Calculated properties

- Ti3Sb [Pm-3n], neutral Sb vacancy, 32-atom cell: DFT (r2SCAN) (remark: doubtful: the average over energy may be far from the value at the Fermi level itself, and can even change the other way) density of states within about 0.4 eV of the Fermi level 1.421 states/eV per atom